DFT-r2SCAN predicts that an In atom (bonded to 6 O; 2.68 Å from the defect) at interstitial H (charge -1; as a hydroxyl; nearest metals Ga at 2.3 Å, Zn at 2.6 Å, In at 2.7 Å, Ga at 2.7 Å and Ga at 3.0 Å) in In-Ga-Zn oxide (amorphous, 3:2:1 metal atomic ratio) (remark: not checked against measurements; a learned potential made the glass; it may ionize in a larger cell; metals trap two of the electrons, and in HSE06 such forms are almost never as stable as charge +1; without the cell's charged background, about 0.2 eV higher per unit of positive charge; with the core hole its sign may differ) has an initial-state In 1s binding-energy shift (relative to its element's mean in the defect-free film) of -0.42 eV and an initial-state In 1s binding-energy shift (relative to the same atom without the defect) of -0.57 eV.
DFT-r2SCAN gives an In atom (bonded to 6 O and 1 H; to 6 O without the defect; 1.86 Å from the defect) at interstitial H (charge -1; as H on metal; nearest metals Zn at 1.7 Å, In at 1.9 Å, Zn at 2.2 Å, In at 2.5 Å and Zn at 2.9 Å) in amorphous In-Zn oxide (In:Zn = 1:3) (remark: not checked against measurements; a learned potential made the glass; usually not the lowest form at this charge; without the cell's charged background, about 0.2 eV higher per unit of positive charge; with the core hole its sign may differ) an initial-state In 1s binding-energy shift (relative to its element's mean in the defect-free film) of 0.04 eV and an initial-state In 1s binding-energy shift (relative to the same atom without the defect) of -0.05 eV.
DFT-r2SCAN predicts that an In atom (bonded to 6 O; to 7 O without the defect; 2.28 Å from the defect) at an O vacancy (charge +2; the missing O was bonded to 3 In and 1 Ga; nearest metals Ga at 2.3 Å, In at 2.3 Å, In at 2.4 Å, In at 2.7 Å and Ga at 2.9 Å) in amorphous indium-gallium oxide (1:2 In:Ga) (remark: not checked against measurements; a learned potential made the glass; without the cell's charged background, about 0.2 eV higher per unit of positive charge; with the core hole its sign may differ) has an initial-state In 1s binding-energy shift (relative to its element's mean in the defect-free film) of 0.03 eV and an initial-state In 1s binding-energy shift (relative to the same atom without the defect) of 0.05 eV.
DFT-r2SCAN predicts that an In atom (bonded to 5 O; to 6 O without the defect; 2.38 Å from the defect) at an O vacancy holding one H (charge -1; as H on metal; the missing O was bonded to 2 In and 1 Ga; nearest metals Ga at 1.8 Å, In at 2.0 Å, In at 2.4 Å, In at 3.4 Å and In at 3.5 Å) in amorphous indium-gallium oxide (2:1 In:Ga) (remark: not checked against measurements; a learned potential made the glass; it may ionize in a larger cell; metals trap two of the electrons, and in HSE06 such forms are almost never as stable as charge +1; includes a lasting rearrangement of the glass; without the cell's charged background, about 0.2 eV higher per unit of positive charge; with the core hole its sign may differ) has an initial-state In 1s binding-energy shift (relative to its element's mean in the defect-free film) of 0.05 eV and an initial-state In 1s binding-energy shift (relative to the same atom without the defect) of 0.23 eV.
DFT-r2SCAN predicts that an In atom (bonded to 5 O; to 6 O without the defect; 2.10 Å from the defect) at an O vacancy (charge +2; the missing O was bonded to 3 In; nearest metals In at 2.1 Å, In at 2.5 Å, In at 2.8 Å, Zn at 3.0 Å and Zn at 3.3 Å) in amorphous indium-zinc oxide (2:1 In:Zn) (remark: not checked against measurements; a learned potential made the glass; includes a lasting rearrangement of the glass; without the cell's charged background, about 0.2 eV higher per unit of positive charge; with the core hole its sign may differ) has an initial-state In 1s binding-energy shift (relative to its element's mean in the defect-free film) of 0.31 eV and an initial-state In 1s binding-energy shift (relative to the same atom without the defect) of 0.00 eV.
DFT-r2SCAN predicts that an In atom (bonded to 6 O; 3.97 Å from the defect) at interstitial H (charge +1; as a hydroxyl; nearest metals In at 2.6 Å, In at 2.7 Å, In at 2.7 Å, In at 3.0 Å and In at 3.1 Å) in amorphous In-Ga-Zn oxide (In:Ga:Zn = 4:1:1) (remark: not checked against measurements; a learned potential made the glass; without the cell's charged background, about 0.2 eV higher per unit of positive charge; with the core hole its sign may differ) has an initial-state In 1s binding-energy shift (relative to its element's mean in the defect-free film) of 0.07 eV and an initial-state In 1s binding-energy shift (relative to the same atom without the defect) of -0.01 eV.
DFT-r2SCAN gives an In atom (bonded to 5 O; to 6 O without the defect; 2.39 Å from the defect) at an O vacancy (charge 0; the missing O was bonded to 4 In; nearest metals In at 1.4 Å, In at 2.0 Å, In at 2.4 Å, In at 2.5 Å and Zn at 3.3 Å) in amorphous In-Zn oxide (In:Zn = 1:1) (remark: not checked against measurements; a learned potential made the glass; with the core hole its sign may differ) an initial-state In 1s binding-energy shift (relative to its element's mean in the defect-free film) of 0.28 eV and an initial-state In 1s binding-energy shift (relative to the same atom without the defect) of 0.39 eV.
DFT-r2SCAN predicts that an In atom (bonded to 4 O and 1 H; to 5 O without the defect; 1.93 Å from the defect) at an O vacancy holding one H (charge -1; as H on metal; the missing O was bonded to 2 In, 1 Ga and 1 Zn; nearest metals Zn at 2.0 Å, Ga at 2.1 Å, In at 2.3 Å, In at 2.5 Å and In at 3.2 Å) in amorphous In-Ga-Zn oxide (In:Ga:Zn = 3:1:1) (remark: not checked against measurements; a learned potential made the glass; it may ionize in a larger cell; metals trap two of the electrons, and in HSE06 such forms are almost never as stable as charge +1; without the cell's charged background, about 0.2 eV higher per unit of positive charge; with the core hole its sign may differ) has an initial-state In 1s binding-energy shift (relative to its element's mean in the defect-free film) of 0.02 eV and an initial-state In 1s binding-energy shift (relative to the same atom without the defect) of -0.22 eV.